Simulation summary

DFT-PBEsol gives orthorhombic ZrRhPdAg intermetallic (Pmmm, No. 47) (keeping the ZrRhPdCu lattice) a transverse speed of sound in a polycrystal of 3.104 km/s and an elastic Debye temperature of 421.6 K. RPA@r2SCAN predicts that Sr2Au2Bi (Cmmm) has an energy of formation of -0.83 eV/atom. SCAN+rVV10 predicts that orthorhombic Al1 Bi4 In4 P1 (Imm2, No. 44) (remark: doubtful: it includes the strain energy of another functional's geometry) has an energy of formation of -0.07 eV/atom. r2SCAN+D3(BJ) gives triclinic C6H8Al2O4 (P-1, No. 2) (at a pressure of 6 GPa) a calculated smallest direct gap of 3.413 eV.